{"compound": "SrBiAsO6", "space_group": "P312, No. 149", "method": "SG4", "highest zone-centre vibration of the computed cell [cm⁻¹]": 642.5, "energy of mixing from SrBi2O6 and SrAs2O6 in the P-31m structure [meV/atom]": 24.17}